DFT results

| compound | symmetry | system | method | remark | defect–dislocation binding energy for q = +1, positive for attraction [eV] |
|---|---|---|---|---|---|
| SiC (silicon carbide) | P6_3mc, no. 186 | P replacing C at the Si-core Frank partial of vacancy type, 4H polytype, b = 1/4[0001], line direction ⟨11-20⟩, fault plane (0001), lowest-energy core found, one defect every 12.3 Å along the line | r2SCAN | this method missed its lab check in Si | 2.18 |